vdW-DF-C09 predicts that the (0 1 0) facet of Ag-Cu-Al compound AgCuAl [P21/m, No. 11] (thickness t = 8.8 Å) has a surface energy σ of 1.4 J/m².
rMS-RPBEl predicts that the (010) surface of PtAg [Pmmn] (11.8 Å film) (remark: doubtful: it includes the strain energy of another functional's geometry) has a surface energy σ of 1.0 J/m².
MS1 gives the (1 1 0) facet of Ba-Sr-Pd-Ag compound BaSrPdAg [F-43m, No. 216] (thickness t = 16.2 Å) (remark: doubtful: it includes the strain energy of another functional's geometry) a surface energy σ of 0.4 J/m².
PET-OMat-S (machine-learned potential) predicts that the (11-20) facet of Cd2HgSSe2 [P3m1, No. 156] (thickness t = 6.4 Å) has a surface energy σ of 0.3 J/m².